{"formula": "rock-salt GaTe", "sg": "Fm-3m", "case": "Br substituting for Te, 1 in 27", "xc": "DFT-LDA", "remark": "doubtful", "electronic density of states near the Fermi level (within about 0.4 eV) [states/eV per atom]": 0.471}
{"formula": "CsRbCd2Sb2", "sg": "P4mm", "case": "Si substituting for Sb (site 1 of 2), 1 in 8", "xc": "PET-MAD-S 1.6 (machine-learned potential)", "substitution energy [eV]": 1.90}
{"formula": "tetragonal Cs₂SeF₂Cl₄", "sg": "I4/mmm", "case": "sulfur substituting for chlorine (SCl), site fraction 1/16", "xc": "r²SCAN", "total spin magnetic moment of the cell [μ_B]": 1, "largest on-site spin moment [μ_B]": 0.585}
{"formula": "orthorhombic WMoGeSi₃", "sg": "Cmcm", "case": "gallium substituting for germanium (GaGe), x_Ga = 16.7%", "xc": "GGA-PBEsol", "electronic density of states near the Fermi level (within about 0.4 eV) [states/eV per atom]": 0.196}
{"formula": "tetragonal NdIr₂Ge₂", "sg": "P4/nmm", "xc": "HISS", "total magnetic moment per atom [μB/atom]": 0.62}
{"formula": "Mn6Al11Tl", "sg": "C2/m", "case": "close pair", "xc": "HSE", "remark": "not the ground state", "electronic density of states near the Fermi level (within about 0.4 eV) [states/eV per atom]": 0.399, "spin polarization around the Fermi energy [%]": -23.51, "total spin magnetic moment of the cell [μ_B]": 38.49, "largest on-site spin moment [μ_B]": 3.728}
{"formula": "hexagonal Ti₄C₂PSe(11-20) slab", "sg": "P-6m2", "case": "8.0 Å thick", "xc": "r²SCAN", "average nearest-neighbor distance [Å]": 2.177, "film thickness t from the outermost nuclear positions [Å]": 7.761, "separation of the closest pair of atoms [Å]": 2.026}
{"formula": "MgSeO4", "sg": "I-4", "xc": "HISS", "theoretical maximum bandgap in the neighbourhood of the Fermi energy [eV]": 7.436, "theoretical HOMO-LUMO gap [eV]": 7.436}
{"formula": "NbMo2WIr8Al4", "sg": "I4/mmm", "xc": "GGA-PBEsol", "mean atomic volume [Å³ per atom]": 14.1}
{"formula": "cubic K₃CrH₆", "sg": "Fm-3m", "case": "neutral native chromium interstitial (Crᵢ), 40-atom simulation cell", "xc": "r²SCAN", "maximum host-atom displacement [Å]": 1.014}
{"formula": "monoclinic Sc₃Fe₈Ga", "sg": "Cm", "case": "osmium substituting for iron (OsFe) (site 1 of 4), site fraction 1/24", "xc": "r²SCAN", "electronic density of states near the Fermi level (within about 0.4 eV) [states/eV per atom]": 0.700, "spin polarization around the Fermi energy [%]": -32.31, "total spin magnetic moment of the cell [μ_B]": 46.02, "largest on-site spin moment [μ_B]": 2.558}
{"formula": "tetragonal RhSn₂", "sg": "I4/mcm", "xc": "r2SCAN+SOC", "ΔH_f [eV per atom]": -0.35}
{"formula": "monoclinic CsCuAs(0 1 0) slab", "sg": "C2/m", "case": "6.2 Å thick", "xc": "GGA-PBEsol", "E_vac − E_CBM [eV]": 3.14}
{"formula": "rhombohedral Rb₂AuCl", "sg": "R-3m", "case": "selenium substituting for chlorine (SeCl), site fraction 1/7", "xc": "HSE", "a-axis lattice constant [Å]": 4.897, "lattice parameter c [Å]": 23.98, "mean dopant-site bond length (CN = 6) [Å]": 3.512, "volume change per atom [%]": 1.469}
{"formula": "rhombohedral SrMg₂Zn₂Ge₂", "sg": "R-3m", "xc": "r²SCAN", "electronic density of states near the Fermi level (within about 0.4 eV) [states/eV per atom]": 0.186}
{"formula": "ScZrBi", "sg": "P4/nmm", "case": "(100) surface, 10.6 Å film", "xc": "r2SCAN+SOC", "surface energy [J m⁻²]": 1.24}
{"formula": "trigonal CoAl₆Si₂", "sg": "P31m", "xc": "r²SCAN", "a-axis lattice constant [Å]": 6.545, "lattice parameter c [Å]": 3.668}
{"formula": "orthorhombic InSn₅", "sg": "Cmmm", "xc": "BEEF-vdW", "remark": "doubtful", "electronic density of states near the Fermi level (within about 0.2 eV) [states/eV per atom]": 0.534}
{"formula": "MnB", "sg": "Cmcm", "case": "(100) surface, 7.3 Å film", "xc": "PET-OMat-S (machine-learned potential)", "surface energy [J m⁻²]": 3.26}
{"formula": "cubic Ba₂ScSnO₆", "sg": "Fm-3m", "case": "neutral interstitial hydrogen (Hᵢ), 30-atom simulation cell", "xc": "r²SCAN", "maximum host-atom displacement [Å]": 0.247}
{"formula": "CdMnBr4", "sg": "R-3m", "case": "neutral Cd vacancy, 24-atom cell", "xc": "r2SCAN+rVV10", "average nearest-neighbor outward relaxation at the defect site [Å]": 0.005, "maximum host-atom displacement [Å]": 0.043}
{"formula": "monoclinic LaAlTa₂O₈", "sg": "Cm", "xc": "HSE", "theoretical maximum bandgap in the neighbourhood of the Fermi energy [eV]": 4.978, "theoretical HOMO-LUMO gap [eV]": 4.978}
{"formula": "Ta3Al", "sg": "Cmcm", "case": "(001) surface, 7.0 Å film", "xc": "r²SCAN", "electronic density of states near the Fermi level (within about 0.2 eV) [states/eV per atom]": 0.798}
{"formula": "rhombohedral SnZrO₃", "sg": "R-3", "case": "free-standing 2D crystal, N = 3 layers", "xc": "DFT-LDA", "CBM effective mass [m_e]": 1.28}